crystal & space group & system & method & remark & result \\
\hline
Ga$_2$SbN$_2$As & P3m1 & - & HSE06 & - & D(E) averaged from about 0.2 eV below to about 0.2 eV above E$_F$ 0.118 states/eV per atom \\
NiRhCaSi$_2$ & I-4m2 & - & vdW-DF3-opt2 & - & D(E) averaged from about 0.2 eV below to about 0.2 eV above E$_F$ 0.574 states/eV per atom \\
GaAuNi$_2$ & Fm-3m & - & rSCAN & - & D(E) averaged from about 0.2 eV below to about 0.2 eV above E$_F$ 0.559 states/eV per atom; average v$_F$ 5.635 10⁵ m/s \\
NbSi$_4$C$_5$ & P3m1 & - & HSE06 & - & D(E) averaged from about 0.2 eV below to about 0.2 eV above E$_F$ 0.255 states/eV per atom \\
NiCoBaSb$_2$ & I-4m2 & - & LDA & - & D(E) averaged from about 0.2 eV below to about 0.2 eV above E$_F$ 1.062 states/eV per atom; spin polarization near E$_F$ -24.02 %; maximum site-projected spin moment 0.548 μ_B \\
SnSeTe & P-3m1 & at the lattice parameters of PtSeTe & PBEsol & - & D(E) averaged from about 0.2 eV below to about 0.2 eV above E$_F$ 0.465 states/eV per atom \\
Ga$_2$Ir$_2$La & I4/mmm & - & PBEsol & - & D(E) averaged from about 0.2 eV below to about 0.2 eV above E$_F$ 0.460 states/eV per atom; Hill shear modulus 57.33 GPa; Young's modulus (Voigt–Reuss–Hill average) 150.6 GPa; elastic constant C$_{11}$ 202.7 GPa; elastic constant C$_{12}$ 106.5 GPa; elastic constant C$_{13}$ 100.1 GPa \\
Cu$_2$CdMg & I4/mmm & at the lattice parameters of MgAgCu$_2$ & SG4 & - & D(E) averaged from about 0.2 eV below to about 0.2 eV above E$_F$ 0.293 states/eV per atom; average v$_F$ 10.67 10⁵ m/s \\
SnPdSc & F-43m & - & MS2 & - & D(E) averaged from about 0.2 eV below to about 0.2 eV above E$_F$ 0.869 states/eV per atom; average v$_F$ 3.699 10⁵ m/s \\
Ni$_4$MgSb & F-43m & - & PBEsol & - & D(E) averaged from about 0.2 eV below to about 0.2 eV above E$_F$ 0.915 states/eV per atom; Hill shear modulus 52.57 GPa; Young's modulus (Voigt–Reuss–Hill average) 141.3 GPa; elastic constant C$_{11}$ 201.1 GPa; elastic constant C$_{12}$ 126.3 GPa; elastic constant C$_{44}$ 66.08 GPa \\
RhMoZrHf & P4mm & at a pressure of 9 GPa & optB88-vdW & - & D(E) averaged from about 0.2 eV below to about 0.2 eV above E$_F$ 0.835 states/eV per atom; average v$_F$ 3.352 10⁵ m/s \\
Fe3GaAl2 & P4/mmm & - & HSE03 & doubtful: it relaxed to a cell whose proportions differ from the given one's by over 8% & D(E) averaged from about 0.2 eV below to about 0.2 eV above E$_F$ 0.299 states/eV per atom; spin polarization near E$_F$ -32.80 %; maximum site-projected spin moment 2.878 μ_B \\
CoFeVSi & F-43m & - & LDA & - & D(E) averaged from about 0.2 eV below to about 0.2 eV above E$_F$ 0.672 states/eV per atom; average v$_F$ 1.821 10⁵ m/s; spin polarization near E$_F$ 72.55 %; maximum site-projected spin moment 0.974 μ_B \\
Ru2IrNi2Al5 & P4mm & -1.5% uniaxial strain along [100] & HSE06 & - & D(E) averaged from about 0.2 eV below to about 0.2 eV above E$_F$ 0.268 states/eV per atom \\
In$_2$ZnAl$_3$ & P4/mmm & - & r²SCAN & doubtful & D(E) averaged from about 0.2 eV below to about 0.2 eV above E$_F$ 0.364 states/eV per atom \\
L12 Ir$_3$Nb & - & (001) biaxial strain, ε$_∥$ = +2.25%, ε$_⊥$ = 0 & TASK & - & D(E) averaged from about 0.2 eV below to about 0.2 eV above E$_F$ 0.352 states/eV per atom; average v$_F$ 6.600 10⁵ m/s \\
AlNb$_2$C & R3m & - & r²SCAN & - & D(E) averaged from about 0.2 eV below to about 0.2 eV above E$_F$ 0.364 states/eV per atom; average v$_F$ 5.241 10⁵ m/s \\
rock-salt TiC & Fm-3m & +1.5% uniaxial strain along [001] & r2SCAN+rVV10 & - & D(E) averaged from about 0.2 eV below to about 0.2 eV above E$_F$ 0.128 states/eV per atom; direction-averaged Drude plasma frequency 3.823 eV; intraband plasma frequency ω$_p$ (E ∥ ab) 3.815 eV; intraband plasma frequency ω$_p$ (E ∥ c) 3.839 eV; directionally averaged resistivity–mean free path product 23.20 10⁻¹⁶ Ω m²; (ρλ)_ab 23.24 10⁻¹⁶ Ω m² \\
RhFeSi$_2$ & P4/mmm & - & WC & - & D(E) averaged from about 0.2 eV below to about 0.2 eV above E$_F$ 0.611 states/eV per atom; average v$_F$ 3.374 10⁵ m/s; spin polarization near E$_F$ 62.26 %; maximum site-projected spin moment 0.863 μ_B \\
TaNb$_2$HfC$_4$ & Pmm2 & - & optB88-vdW & - & D(E) averaged from about 0.2 eV below to about 0.2 eV above E$_F$ 0.327 states/eV per atom \\
Ta5W & P-3m1 & - & vdW-DF3-opt2 & - & D(E) averaged from about 0.2 eV below to about 0.2 eV above E$_F$ 1.140 states/eV per atom \\
Sn$_2$Ni$_2$ScLa & P-3m1 & under +0.75% shear between [11-20] and [0001] & PBEsol & - & D(E) averaged from about 0.2 eV below to about 0.2 eV above E$_F$ 0.490 states/eV per atom; energy difference ΔE with respect to the unstrained lattice 0.176 meV atom⁻¹; shear stress 0.371 GPa \\
InGa4N3As2 & R3m & - & TASK & - & D(E) averaged from about 0.2 eV below to about 0.2 eV above E$_F$ 0.080 states/eV per atom \\
Zn$_2$AgMg & I4/mmm & - & r²SCAN & - & D(E) averaged from about 0.2 eV below to about 0.2 eV above E$_F$ 0.244 states/eV per atom; average v$_F$ 10.85 10⁵ m/s; direction-averaged Drude plasma frequency 7.485 eV; intraband plasma frequency ω$_p$ (E ∥ ab) 8.098 eV; intraband plasma frequency ω$_p$ (E ∥ c) 6.075 eV; directionally averaged resistivity–mean free path product 11.24 10⁻¹⁶ Ω m² \\
Cu3Au-type InNi$_3$ & - & +1.2% axial strain in the [001] direction & r²SCAN & - & D(E) averaged from about 0.2 eV below to about 0.2 eV above E$_F$ 0.692 states/eV per atom; average v$_F$ 2.941 10⁵ m/s; spin polarization near E$_F$ -64.08 %; maximum site-projected spin moment 0.362 μ_B; energy difference ΔE with respect to the unstrained lattice 0.650 meV atom⁻¹; stress along the uniaxial loading direction (positive for tension) 1.447 GPa \\
AlZn$_2$CuY$_4$ & R-3m & - & r2SCAN+D3(BJ) & - & D(E) averaged from about 0.2 eV below to about 0.2 eV above E$_F$ 0.718 states/eV per atom \\
Sn$_4$Ca & I4/mmm & - & PBEsol+D3 & - & D(E) averaged from about 0.2 eV below to about 0.2 eV above E$_F$ 0.579 states/eV per atom \\
Rh3Al & P63/mmc & - & r2SCAN+SOC & - & D(E) averaged from about 0.2 eV below to about 0.2 eV above E$_F$ 0.685 states/eV per atom \\
CuPt$_3$ & I4/mmm & - & r²SCAN & - & D(E) averaged from about 0.2 eV below to about 0.2 eV above E$_F$ 1.199 states/eV per atom; direction-averaged Drude plasma frequency 5.037 eV; intraband plasma frequency ω$_p$ (E ∥ ab) 5.298 eV; intraband plasma frequency ω$_p$ (E ∥ c) 4.469 eV; directionally averaged resistivity–mean free path product 7.664 10⁻¹⁶ Ω m²; (ρλ)_ab 6.930 10⁻¹⁶ Ω m² \\
Al$_2$VTi$_2$ & Amm2 & - & r²SCAN & - & D(E) averaged from about 0.2 eV below to about 0.2 eV above E$_F$ 0.826 states/eV per atom; direction-averaged Drude plasma frequency 3.362 eV; directionally averaged resistivity–mean free path product 13.17 10⁻¹⁶ Ω m² \\
Au$_2$Cu$_2$Mo & P-3m1 & - & LDA (VWN) & - & D(E) averaged from about 0.2 eV below to about 0.2 eV above E$_F$ 0.540 states/eV per atom \\
InZrHf & P4/nmm & - & PBEsol & - & D(E) averaged from about 0.2 eV below to about 0.2 eV above E$_F$ 0.917 states/eV per atom \\